Simulation summary

ordered Cd₀.₅Zn₀.₅S(11-20) surface in No. 156, thickness t = 3.9 Å; HSE03; E_vac − E_CBM 3.23 eV
PdSe2 in Pa-3, (010) surface, 6.3 Å film; DFT (r2SCAN); E_vac − E_CBM 5.24 eV [experiment: PdSe2 (Pbca): electron affinity = 4.35 eV (nanostructure, 10.5 nm thick nanosheet)]
GaAl₂Sb₃(11-20) surface in No. 156, thickness t = 8.7 Å; DFT (r2SCAN); E_vac − E_CBM 4.02 eV
CdZnSe2 in P3m1, (11-20) surface, 6.2 Å film; DFT (PBEsol); E_vac − E_CBM 3.91 eV